Computed values

At the r²SCAN level, the (110) Ag4 Ca5 Pd1 surface in P4/mmm, no. 123 (7.6-Å-thick slab) shows a workfunction of 2.88 eV.

According to GGA-PBEsol, La2 O6 Sn1 Sr1 in R-3, no. 148 has a calculated widest band gap in the vicinity of the Fermi level of 3.692 eV and a calculated HOMO-LUMO gap of 3.692 eV.

At the r²SCAN+SOC level, the (11-20) surface of Nb2CN in P3m1 (7.7 Å film) shows a workfunction of 3.63 eV.

At the N12 level, the (101) surface of Hf3RhCo2 in P4/mmm (11.9 Å film) (remark: doubtful: it includes the strain energy of another functional's geometry) shows a surface energy σ of 2.33 J/m2.

According to MS0, the (010) surface of NbCoAl in Pnma (3.9 Å film) (remark: doubtful: it includes the strain energy of another functional's geometry) has a surface energy σ of 2.27 J/m2.

According to optB88-vdW, the Ga_As defect in As1 Hf1 Rh1 in Pnma, no. 62 (substituted fraction x = 1/8) (remark: doubtful: it includes the strain energy of another functional's geometry) has a substitutional energy of 0.47 eV.

According to AM05, the (100) C1 Ge2 Si2 surface in Imm2, no. 44 (5.4-Å-thick slab) (remark: doubtful: the cells may differ in a second way, such as a distortion that only some of them made, so their differences needn't come from the stated change) has a N(E) within ~0.2 eV of E_F of 0.341 states/eV per atom.

According to MACE-MPA-0 (machine-learned potential), In2AlAs3 in P-3m1 has a bulk modulus B_0 of 68 GPa.

According to GGA-PBEsol, Au4 Pb1 Ti11 in I41/amd, no. 141 (two widely spaced dopants) has a N(E) within ~0.4 eV of E_F of 1.094 states/eV per atom.

According to LDA, the B_Be defect in Be1 Cd1 Se2 in I-42d, no. 122 (substituted fraction x = 1/8) (remark: doubtful: it includes the strain energy of another functional's geometry) has a substitutional energy of 3.39 eV.

At the GGA-PBEsol level, a neutral Te vacancy (3-fold site) in LaZrTe3 in C2/m (30-atom cell, from the pure elements) shows a formation energy of 3.43 eV.

According to LDA, a (110) film of Al1 Au2 (~8 Å thick) has a N(E) within ~0.2 eV of E_F of 0.323 states/eV per atom.

At the GGA-PBEsol level, L21 ScNi2In shows a N(E) within ~0.4 eV of E_F of 0.670 states/eV per atom.

At the r²SCAN+D3(BJ) level, the Cl_Se defect (site 4 of 7) in Hf3 S3 Se7 Ta2 in P3m1, no. 156 (substituted fraction x = 1/21) shows a unit cell dimension a of 3.599 Å, a c-axis length of 30.65 Å, a ⟨d⟩ from the doped site to its 3 NNs of 2.642 Å and a relative change in mean atomic volume of -0.457 %.

At the TPSS level, the Ti_Ge defect in cristobalite-type GeO2 in P41212, no. 92 (substituted fraction x = 1/8) shows a calculated widest band gap in the vicinity of the Fermi level of 3.983 eV and a calculated HOMO-LUMO gap of 3.983 eV. When undoped GeO2 (amorphous) is measured, the optical gap is 5.63 eV.

According to SCAN+rVV10, the (11-20) Li1 Se2 V1 surface in R3m, no. 160 (10.1-Å-thick slab) has a conduction band minimum below the vacuum level of 4.41 eV.